We ran r2SCAN meta-GGA on DyNi3Al9 in R32 and found that its σ_abs/V for a small spherical nanoparticle in water at λ = 400–700 nm is 8.8 μm²/μm³ and its σ_abs/V for a small spherical nanoparticle in water at λ = 700–1350 nm is 4.1 μm²/μm³.